Formula & Method & Remark & Height above the clean surface's outermost atom (at the easiest hop's saddle) [Å] \\
\hline
a single W adatom on Cu(111) with a quarter monolayer of S & r2SCAN+rVV10 & the added element's arrangement is assumed & 0.17 \\